Simulation summary

At the RPBE//rev-vdW-DF2 level, the reaction CH2C(O)O* → CHC(O)O* + H* on Rh(100) (remark: not checked against measurements) shows a reaction energy (each species adsorbed separately) of 0.07 eV.
According to optB88-vdW//rev-vdW-DF2, the reaction CH3CC* → CH2CC* + H* on Si-terminated Mo5Si3(110) (remark: not checked against measurements) has a reaction energy (each species adsorbed separately) of 0.37 eV.
According to r2SCAN+rVV10//rev-vdW-DF2, the reaction AlI3* → AlI2* + I* on Al-terminated Ni2Al3(10-11) (remark: this method puts whole depositions too far uphill) has a reaction energy (each species adsorbed separately) of -0.03 eV.
At the ωB97M-V//r2SCAN+rVV10 level, the etch step *GaF2 + HF(g) → *GaF2-F + H (on 1 N) (HF splitting its H-F bond) on (0001) surface of GaN with an F : top-Ga ratio of 3 : 4 (1.05 nm² slab cell) (remark: not checked against measurements; other bonds change too; the polar slab has an unscreened field; the product isn't quite the equation's) shows a reaction energy (from the separated reactants to the product) of -0.31 eV.
At the optB88-vdW//rev-vdW-DF2 level, H₂O* → OH* + H* on Al/Rh-terminated RhAl(110) with 3.0 preadsorbed AlCl per nm² (slab cell with a surface area of 1.01 nm²) (remark: not checked against measurements; the search may have missed a lower arrangement of the layer) shows a reaction energy (each species adsorbed separately) of -0.33 eV.
According to optB88-vdW//rev-vdW-DF2, the surface reaction CH₃CH₂I_ads → C₂H₅_ads + I_ads on Ir(111) with 2.9 × 10¹⁴ cm⁻² of preadsorbed CH₂CHCH₂ (slab cell with a surface area of 1.03 nm²) (remark: not checked against measurements) has a reaction energy (each species adsorbed separately) of -1.13 eV.
According to RPBE//rev-vdW-DF2, the reaction Si2H6* → 2 SiH3* on Ni-terminated δ-Ni2Si(100) (axes b < a < c) precovered with 2.9 PF3 per nm² (slab cell with a surface area of 1.05 nm²) (remark: not checked against measurements; the layer rearranges into a higher form than its reference, and a lower one may exist; it may split as it lands) has a reaction energy (each species adsorbed separately) of -0.46 eV.
According to HSE06-D3(BJ)//r2SCAN+rVV10 with a ωB97M-V cluster correction, the etch step (*N)2Si(OH)2 + H2O(g) + H2O(g) → (*N)Si(OH)3 + *NH + H2O(g) (H2O breaking the Si-N back bond, with a second H2O as the proton's relay; once the site has reacted with 1 H2O; the site also has a dative bond to *NH2) on β-Si₃N₄(0001) slab capped with 6.0 NH₂/nm² and 6.0 NH/nm² (A_cell = 1.50 nm²) (remark: not checked against measurements; includes the relief of any strain from the step before; other bonds change too) has a reaction energy (from the separated reactants to the separated products) of -1.03 eV and a reaction energy (from the separated reactants to the adsorbed products, before desorption) of -1.74 eV.
According to rev-vdW-DF2, the dissociation of adsorbed SiH₂I₂ into adsorbed SiHI₂ and H on the Cl-covered, Si-terminated NiSi₂(111) surface (8.7 Cl nm⁻²) (slab cell with a surface area of 1.15 nm²) (remark: not checked against measurements; the surface itself rearranges; an adsorbed state may be short-lived) has a reaction energy (each species adsorbed separately) of 1.03 eV.
According to optB88-vdW//rev-vdW-DF2, the reaction AlH(iPr-amd)* → AlH* + iPr-amd* on Al/Cu-terminated θ-CuAl2(101) (iPr-amd: N,N'-diisopropylacetamidinate) (remark: this method puts whole depositions too far uphill) has a reaction energy (each species adsorbed separately) of 0.48 eV.
At the rev-vdW-DF2 level, the surface reaction SiCl₂(CH₃)₂_ads → SiCl₂CH₃_ads + CH₃_ads over Cu(111) (remark: not checked against measurements) shows a reaction energy (each species adsorbed separately) of 0.50 eV.
According to RPBE//rev-vdW-DF2, the reaction SiCl3N(C(CH3)(NCH3))(CH3)* → Me-amd* + SiCl3* on Co/Si-terminated CoSi2(110) (Me-amd: N,N'-dimethylacetamidinate) (remark: not checked against measurements; a lower, chelated state may have been missed) has a reaction energy (each species adsorbed separately) of -1.06 eV.
At the HSE06-D3(BJ)//r2SCAN+rVV10 with a CCSD(T) cluster correction level, the etch step (*O)3Si(CH3) + Cl(g) → (*O)3Si(CH2•) + HCl(g) (Cl• taking H) on α-cristobalite SiO₂(101) at a single-silanol coverage of 4.9 groups/nm² (A_cell = 1.63 nm²) (remark: not checked against measurements; the product is barely a minimum; without the halogen atom's spin-orbit coupling) shows a reaction energy (from the separated reactants to the adsorbed products, before desorption) of -0.10 eV.
According to RPBE//r2SCAN+rVV10, the etch step *TaO + *Cl → TaOCl(g) (the Ta is an adatom, and takes Cl from the terrace) on Ta(110) with its terrace covered by 4.9 Cl per nm² (1.23 nm² slab cell) (remark: not checked against measurements; its electronic state is in doubt; other bonds change too) has a reaction energy (to the adsorbed products, before desorption) of -0.28 eV.
At the rev-vdW-DF2//r2SCAN+rVV10 level, the etch step *RuO3 + *F → RuO3F(g) (the Ru is an adatom, and takes F from the terrace) on Ru(101̄0) with its terrace covered by 1.1 F per nm² (0.92 nm² slab cell) (remark: not checked against measurements; its electronic state is in doubt; r2SCAN+rVV10's magnetism here may be an artefact; the initial surface has a lower form; the open-shell product is less sure) shows a reaction energy (to the separated products) of 7.12 eV.
At the rev-vdW-DF2//r2SCAN+rVV10 level, the reaction O-H* + (O)2GaMe* → (O)3Ga* + CH4 (later ligand exchange; following O-H* + GaMe3 → O-GaMe2* + CH4 and then O-H* + O-GaMe2* → (O)2GaMe* + CH4; the grafted Ga is bonded to two O and one OH of the surface) on hydroxylated α-Al₂O₃(0001) surface with 15.3 nm⁻² of bridging OH (A_cell = 1.37 nm²) (remark: not checked against measurements) shows a reaction energy (to the separated products) of 0.49 eV, a reaction energy (to the adsorbed products, before desorption) of 0.34 eV and a desorption energy of the gaseous product of 0.15 eV.
According to rev-vdW-DF2, the decomposition of CH₂N* into CH₂* and N* over the Mo/Si-terminated (110) facet of MoSi₂ in its tetragonal phase (remark: not checked against measurements) has a reaction energy (each species adsorbed separately) of -0.39 eV.
According to r2SCAN+rVV10, the etch step (*Ge)SiH2F → *GeH + SiHF(g) (SiHF leaving) on (111) surface of germanium with every outermost atom terminated by a single hydrogen atom (A_cell = 1.25 nm²) (remark: this method missed its lab check on desorption) has a reaction energy (to the separated products) of 2.69 eV.
At the ωB97M-V//r2SCAN+rVV10 level, the etch step *Ti + *OH + HF(g) → *Ti-F + H2O(g) (HF turning OH into H2O, with its F going to Ti) on hydroxylated tetragonal SrTiO₃(001) with SrO termination (OH bridging two Sr: 3.3 nm⁻², lattice OH: 3.3 nm⁻²) (1.21 nm² slab cell) (remark: not checked against measurements; the surface is metastable, as it has a lower form) shows a reaction energy (from the separated reactants to the separated products) of -0.31 eV.
According to rev-vdW-DF2, the surface reaction MoO₂(CH₃)I_ads → MoO₂I_ads + CH₃_ads over Mo(111) (remark: this method puts whole depositions too far uphill; a pose with a barely broken bond is lower) has a reaction energy (each species adsorbed separately) of -0.29 eV.
At the rev-vdW-DF2 on r2SCAN+rVV10 geometries level, the reaction Si-Si + HBr → Si-Br + H-Si of one molecule with one Si-Si bond in hydrogenated amorphous silicon carbide (a-SiC:H, 42 at.% H, Si₄₀C₄₄H₆₀ cell) (single representative site, bond length 2.39 Å, nearest neighbors 1 H, 2 C and 1 Si for the attacked Si and 2 C and 2 Si for the leaving Si, whose other bonds lie at 95°, 115° and 130° to the breaking bond) (remark: the same calculation in r2SCAN+rVV10 missed its lab check on reaction energies; the glass is a bond-switching model) shows a reaction energy (from the free gas and the empty glass, negative if favourable) of 1.23 eV.
According to r2SCAN on r2SCAN+rVV10 geometries, the reaction Si-O + CH3OH → Si-OCH3 + H-O of one molecule with one Si-O bond in amorphous organosilicate dielectric (SiCOH) with a CH₂ bridge fraction of 0.25 (model composition Si₃₂C₁₆O₄₈H₃₂) (for one representative 1.62 Å Si–O bond, attacked Si coordinated by 3 O and 1 C, leaving O by 2 Si, Si–O–Si angle 143°) (remark: the same calculation in r2SCAN+rVV10 missed its lab check on reaction energies; the glass is a bond-switching model; other bonds change too) has a reaction energy (from the free gas and the empty glass, negative if favourable) of 1.47 eV.
At the r2SCAN+rVV10 level, the reaction Si-O + HBr → Si-Br + H-O of one molecule with one Si-O bond in amorphous Hf2Si2O5N2 (mean over 3 typical bonds) (remark: this method missed its lab check on reaction energies; a learned potential made the glass; the search is unsure in glasses with a metal; many such bonds gave no path; at some sites the attacked bond doesn't fully break) shows a reaction energy (from the free gas and the empty glass, negative if favourable) of 0.94 eV.
According to r2SCAN on r2SCAN+rVV10 geometries, the reaction Zr-O + H2 → Zr-H + H-O of one molecule with one Zr-O bond in glassy Zr₂Al₂O₇ (at one representative 2.17 Å Zr–O bond, attacked Zr coordinated by 7 O, leaving O by 1 Al and 2 Zr at 97° and 107° to that bond) (remark: the same calculation in r2SCAN+rVV10 missed its lab check on reaction energies; a learned potential made the glass; other bonds change too; the search is unsure in glasses with a metal; the attacked bond doesn't fully break) has a reaction energy (from the free gas and the empty glass, negative if favourable) of 1.92 eV.